Calculated properties

InGaZnO4 with an amorphous structure, O atom (of a hydroxyl; neighbours Zn at 1.94 Å (which has 4 O), In at 2.14 Å (6 O), Zn at 2.14 Å (5 O); H at 0.986 Å; 0.99 Å from the defect) at interstitial H (charge +1; as a hydroxyl; nearest metals In at 2.4 Å, Zn at 2.5 Å, Zn at 2.6 Å, In at 2.6 Å and Ga at 2.7 Å) by LAK with a full core hole on r2SCAN geometries (remark: such values missed their lab check; a learned potential made the glass) => O K-edge XANES onset shift (same atom, with defect minus without) 2.62 eV, O K-edge XAS centroid shift vs. the same atom in the defect-free structure 1.12 eV